formula; symmetry; case; method; remark; result
single Ni adatom on Ru(0001), with a quarter layer of O in hcp hollows (2×2); -; unreacted on the surface; RPBE; the same calculation in r2SCAN+rVV10 missed its lab check; energy required to remove the adatom from the surface to vacuum as a free atom 3.03 eV
non-polar orthorhombic (Pbcn) HfO2 with Ga on 12.5% of the cation sites and Nb on 12.5% of the cation sites; -; stress-free, one quasi-random Hf24Ga4Nb4O64 cell; DFT-PBEsol; not checked against measurements; "shortest lattice parameter of the pseudocubic cell 4.854 Å; b_pc (a_pc ≤ b_pc ≤ c_pc) 5.130 Å; longest edge of the pseudocubic cell 5.674 Å"
Si–Br bond scission via acid hydrolysis with H3O⁺(aq) in the post-halogen-etch silicon model cluster SiH(SiH3)2–Br; -; 3 additional explicit water molecules, 1 M etchant, associative mechanism; PBE0-D3(BJ)/SMD//B3LYP-D4; "this method missed its lab check; no saddle was found, so a constrained structure stands in for it; probably too high, as the hydronium must stay beside the bond"; Gibbs free energy of the first transition state (Si-O bond formation) relative to the separated reactants at 25 °C 55.7 kJ/mol
amorphous SiO2 with 4.1 OH per nm²; -; "band of the N-C stretch of CH2 bonded to C and N (mixed with the N-C stretch of CH3 bonded to N; skeletal bend at Hf bonded to two N and two O; 2 modes per cell) at the reacting site after the step O-H* + O-Hf(NEtMe)3* → (O)2Hf(NEtMe)2* + HNEtMe (earlier: Hf(NEtMe)4 binds at O-H and loses NEtMe as HNEtMe), 1.5 nm² cell"; DFT-PBEsol; "not checked against measurements; one small patch, and a learned potential made the glass; the product may have lower forms; rough, from few k-points"; IR intensity per cell summed over both in-plane directions 100 km/mol
wurtzite GaN; P63mc; Fe on Ga's site next to a vacancy of N, charge +3, spin 5/2, about C3v symmetry, nucleus: Ga with 4 N at 1.93 to 1.97 Å, 3.29 Å from the atom with the most spin, mean of 6 alike; r²SCAN on HSE06 geometries; "the isotropic part lacks core polarization; in a test radical the isotropic part was over 25% off the all-electron value"; "gallium-69 contact hyperfine constant 11.3 MHz; ⁶⁹Ga anisotropic hyperfine parameter b (A∥ = a + 2b) 1.39 MHz"
amorphous mixed oxide of indium, gallium and zinc in the atomic proportions 2:3:1; -; "In atom (bonded to 5 O; 3.97 Å from the defect) at an O vacancy holding one H (charge +1; as H on metal; the missing O was bonded to 2 In, 1 Ga and 1 Zn; nearest metals Ga at 1.8 Å, In at 2.1 Å, Zn at 2.5 Å, In at 2.5 Å and In at 3.6 Å)"; HSE06 on r²SCAN geometries; "such values missed their lab check, which had only other elements; a learned potential made the glass"; ¹¹⁵In nuclear quadrupole coupling constant (C_Q) 198 MHz
SiClCH2CHCH2 adspecies on the Si termination of NiSi2(111); -; -; optB88-vdW//rev-vdW-DF2; the same calculation in rev-vdW-DF2 missed its lab check; formation energy with CH4(g), SiH4(g), HCl(g) and H2(g) as reference species 0.85 eV
amorphous mixed oxide of indium, gallium and zinc in the atomic proportions 5:1:6; -; O atom (bonded to 1 In and 3 Zn at 1.95 to 2.13 Å), defect-free quenched configuration #1; DFT-r2SCAN; "such values missed their lab check; a learned potential made the glass"; "NQCC C_Q for ¹⁷O -3.02 MHz; η_Q 0.76"
gas-phase dissociative ionization e⁻ + tBuCHO → (CH3)3CCO + H⁺ + 2 e⁻; -; parent molecule: 2,2-dimethylpropanal; r²SCAN-D4//ωB97X-D3(BJ); -; thermochemical reaction threshold ΔE(0 K) 17.22 eV
interstitial H in amorphous In-Zn-O with an In/Zn atomic ratio of 1/2; -; 156-atom model no. 3, E_F = E_CBM, chemical potential from ½H2; DD-PBE0; "a learned potential made the glass; not checked against measurements"; "formation energy at the most stable site in charge state +1 -1.12 eV; minimum formation energy across sites in the -1 charge state, excluding non-hydride configurations at -1 0.44 eV"
suspended 18-cation-layer-thick TiO2 membrane cut parallel to the (110) plane of anatase (I41/amd); -; pristine surface; r²SCAN+rVV10; "not checked against measurements; the k-mesh can miss a band edge"; bulk-referenced electron affinity (average of the two surfaces) 4.77 eV
InGaZnO4 (amorphous, quench rate = 3 K/ps); -; O atom (bonded to 1 In, 1 Ga and 2 Zn at 1.82 to 2.24 Å), defect-free quenched configuration #3; DFT-r2SCAN; "such values missed their lab check; a learned potential made the glass"; "NQCC C_Q for ¹⁷O 2.31 MHz; η_Q 0.69"
Ga2O3 in the amorphous state; -; reaction Ga-O + H2O → Ga-OH + H-O of one molecule with one Ga-O bond, attack on Ga bonded to 4 O, cleaving one typical 1.84 Å bond to O that links 3 Ga, at 114° and 114° to that bond; r²SCAN+rVV10; "this method missed its lab check on reaction energies; a learned potential made the glass; other bonds change too; the search is unsure in glasses with a metal; the attacked bond doesn't fully break"; energy of the product minus that of the free molecule plus the empty glass -0.23 eV
bare molybdenum(110); -; "bis(ethylbenzene)molybdenum adsorbed on a full inhibitor layer of bis(dimethylamino)dimethylsilane (bound by SiMe2(NMe2)2 → SiC6H17N2* + ½ H2; 2.0 per nm²), less one molecule per cell,, slab cell with a surface area of 1.54 nm²"; r²SCAN+rVV10; "not checked against measurements; a structure isn't fully relaxed"; adsorption energy of the intact molecule, negative when bound -1.88 eV
the reactant complex of the gas-phase ligand exchange Rh(C2H4)2(acac) + AlH3 → RhH(C2H4)2 + AlH2(acac); -; "singlet; acac: acetylacetonate"; ωB97X-D3(BJ); -; "r(Al–O) for the bond made in the reaction 3.21 Å; Mayer bond order of the Al–O bond formed in the reaction 0.00"
Mn–Rh pair (neutral atoms, isolated); -; lowest state identified, atoms colliding head-on, vs. initial relative kinetic energy; scalar-relativistic ωB97M-V; not checked against measurements; "distance of closest approach at 1000 eV 0.600 Å; distance of closest approach at 3000 eV 0.4199 Å"
gaseous BEt2Cl; -; name: chlorodiethylborane; ωB97M-V//ωB97X-D3(BJ); the ion is at best metastable; "B 2p character of the excess-electron orbital in the relaxed anion 60 %; B 2s character of the excess-electron orbital in the relaxed anion 7 %; Cl 3p character of the excess-electron orbital in the relaxed anion 7 %; H 1s character of the excess-electron orbital in the relaxed anion 7 %; C 2p character of the excess-electron orbital in the relaxed anion 4 %; residual weight of the relaxed anion's extra-electron orbital after projecting out the occupied free-atom shells 12 %"
pristine Ru(0001) against a methylated amorphous SiO2 model of SiOCH bearing 2.8 Si-CH3 and 1.4 OH groups per nm²; -; "initial uptake of (benzene)(1,3-cyclohexadiene)ruthenium after the inhibitor (dimethylamino)trimethylsilane (100 Pa; a full layer wherever it stays), P_prec = 10 Pa"; transition-state theory on rev-vdW-DF2//r²SCAN+rVV10 (no better than guessing on published processes); "this method missed its lab check on sticking probabilities; first steps on ideal surfaces, not a film's selectivity; one patch of a glass that a learned potential made; the limits are for a further step that takes 1 s or no time; the slab may have a lower form; this approach missed its lab check on selectivity; uptake on Ru(0001) may be too high; uptake on SiOCH may be too low"; "minimum log10 ratio of the uptake rate on Ru(0001) to that on SiOCH at 150 °C 18.5; minimum log10 ratio of the uptake rate on Ru(0001) to that on SiOCH at 250 °C 15.2; minimum log10 ratio of the uptake rate on Ru(0001) to that on SiOCH at 350 °C 13.0; upper limit of log10 of the uptake rate on Ru(0001) over that on SiOCH at 150 °C 19.5; upper limit of log10 of the uptake rate on Ru(0001) over that on SiOCH at 250 °C 18.5; upper limit of log10 of the uptake rate on Ru(0001) over that on SiOCH at 350 °C 17.9"
gas-phase DEA channel ZnCl2(PH3) + e⁻ → ZnCl2⁻ + PH3; -; -; PBE0-D3(BJ)//ωB97X-D3(BJ); not checked against measurements; thermochemical reaction threshold ΔE(0 K) -0.68 eV
reaction TiCpCl2* → TiCl2* + (Cp)* on Al-terminated Al3Ti(110); -; -; RPBE//rev-vdW-DF2; this method puts whole depositions too far uphill; reaction energy E_rxn, non-interacting separate adsorbates 0.69 eV
the gas-phase dissociative electron attachment e⁻ + AlBr3(NCMe) → AlBr2(NCMe) + Br⁻; -; NCMe: acetonitrile; r²SCAN-D4//ωB97X-D3(BJ); not checked against measurements; thermochemical reaction threshold ΔE(0 K) 1.10 eV
Ga–Ru pair (neutral atoms, isolated); -; positive sign corresponds to δ+ on Ru, lowest electronic state obtained; scalar-relativistic r²SCAN; -; "dipole moment at R = 0.3 Å -2.25 D; dipole moment at R = 0.35 Å -0.40 D; dipole moment at R = 0.4 Å 0.04 D; dipole moment at R = 0.45 Å 0.27 D; dipole moment at R = 0.5 Å 0.86 D; dipole moment at R = 0.6 Å 0.70 D"
Cu self-diffusion along the Σ13 (510)[001] symmetric tilt grain boundary in fcc Cu; -; -; DFT-PBEsol; the same calculation in r2SCAN missed its lab check; "Cu vacancy migration energy along [001] 0.34 eV; Cu vacancy migration energy along [1-50] 1.26 eV; E_m of the Cu self-interstitial along [001] 0.20 eV"
missing O atom near the interface of amorphous ZrO2 with amorphous Al2O3; -; 4.2 Å from interface 2 in a-Al2O3, coordinated by 3 Al; DFT-r2SCAN; "one site in one model; one charge is only metastable; includes a wider rearrangement of the stack; a lower structure may be missing; the same calculation in HSE06 missed its lab check"; thermodynamic transition level ε(+2/+1) relative to the valence band maximum of amorphous ZrO2 4.40 eV
gas-phase dissociation RuS3⁺ (rearranged) → RuS2⁺ (rearranged) + S; -; -; ωB97M-V//ωB97X-D3(BJ); "not checked against measurements; unsure, as CCSD(T) disagrees; the double hybrid and the other functionals disagree; spin-contaminated"; 0 K dissociation energy 3.06 eV
CH3C(a) → CH3(a) + C(a), RuAl(100), Al termination; -; -; r²SCAN+rVV10//rev-vdW-DF2; the same calculation in rev-vdW-DF2 missed its lab check; E_a from the adsorbed reactant 1.30 eV
cubic Cu3Pt; #221; (111) CSF, one half-crystal displaced by 1/6[11-2] relative to the other; DFT-r2SCAN; rough; excess volume per unit fault area, ΔV/A 0.02 Å
tetragonal CaGe2Rh2; #139; -; DFT-PBEsol; not checked against measurements; "ρ₀λ product along a (constant mean free path approximation) 21.3 ×10⁻¹⁶ Ω m²; c-axis ρ₀λ figure of merit in the constant-mean-free-path approximation 13.5 ×10⁻¹⁶ Ω m²; orientation-averaged ρ₀λ figure of merit in the constant-mean-free-path approximation 17.9 ×10⁻¹⁶ Ω m²"
silicon (100) surface in the 2×1 reconstruction with one chlorine atom at each end of every dimer; -; "etch step (*O)(*Si)(*SiCl)SiCl + Cl2(g) → (*O)(*Si)SiCl2 + *SiCl2 (Cl2 breaking the Si-Si dimer bond; O inserted in one of its back bonds), 1.18 nm² slab model"; HSE06-D3(BJ)//r²SCAN+rVV10; not checked against measurements; E_ads of the reactant (negative if bound) -0.21 eV
reaction Ir(cod)(Cp)* → Ir(cyclo[CCHCHCHCH])(cod)* + H* on Ir(111); -; cod: 1,5-cyclooctadiene; RPBE//rev-vdW-DF2; the barrier may be too low, as DFT didn't follow the whole path; apparent activation barrier, referenced to the gas-phase reactant 0.54 eV
the gas-phase dissociative electron attachment e⁻ + ZnCl2(CO) → ZnCl(CO) + Cl⁻; -; -; ωB97M-V//ωB97X-D3(BJ); "not checked against measurements; a ligand is only loosely held, with no true bond"; thermochemical reaction threshold ΔE(0 K) 0.90 eV
Si-doped wurtzite AlN with Si on 12.5% of cation sites and charge-compensating vacancies on 4.17% of cation sites; -; cell relaxed to zero stress, single Al40Si6N48 SQS, all units switched together via the layered hexagonal phase; DFT (LDA); "the same calculation in r2SCAN+rVV10 missed its lab check; real films switch at far lower fields"; "E_c,int from the path's maximum slope, forward direction 27.1 MV/cm; E_c,int from the path's maximum slope, backward direction 25.9 MV/cm"